RhIrAl$_{2}$ in Fm$\bar{3}$m by BEEF-vdW (remark: without LO-TO splitting) → ω$_{max}$(Γ) 329 cm^-1
Hf$_{2}$TiS$_{6}$ in P$\bar{3}$m1, +1% biaxial strain in the (0001) plane by MACE-MPA-0+D3(BJ) (machine-learned potential) → atomic volume 21.0 Å³/atom
Cd$_{2}$GaAl in C2/m by PBEsol → electronic DOS in a window of about ±0.2 eV centered on the Fermi energy 0.337 states/eV per atom, mean Fermi velocity ⟨v$_{F}$⟩ 12.57 10⁵ m/s
MgLuY in I4mm by PBEsol (remark: without LO-TO splitting) → ω$_{max}$(Γ) 202 cm^-1
CuAl2-type AgIn$_{2}$, -3% biaxial strain in the (001) plane, other dimensions held by TASK → electronic DOS in a window of about ±0.2 eV centered on the Fermi energy 0.325 states/eV per atom
NbNiCuAl in P6$_{3}$mc, on the lattice of ZrNiCuAl by r²SCAN → calculated E$_{g}$ 0.00 eV
HRhO$_{2}$ in Pmn2$_{1}$ by r²SCAN (remark: doubtful: it includes the strain energy of another functional's geometry) → formation energy from the elements -0.92 eV atom⁻¹
Sc$_{4}$SiSe$_{3}$ in I4/mmm by HSE06 → atomic volume 20.2 Å³/atom